Rb2LaScSe4 (P2/m) | r2SCAN+rVV10 | nearest neighbours (Sc–Se) 2.76 Å | nearest neighbours (La–Se) 2.98 Å | nearest neighbours (Rb–Se) 3.34 Å
(N2H5)(BF4) (No. 15) | r2SCAN+rVV10 | nearest neighbours (N–H) 1.02 Å | nearest neighbours (B–F) 1.40 Å
Ti6WCo5 (No. 65) | r2SCAN meta-GGA | nearest neighbours (Ti–Co) 2.58 Å | nearest neighbours (Ti–W) 2.63 Å
Y2Cu3Ga (No. 69) | r2SCAN meta-GGA | nearest neighbours (Cu–Ga) 2.42 Å | nearest neighbours (Cu–Cu) 2.43 Å | nearest neighbours (Y–Cu) 3.01 Å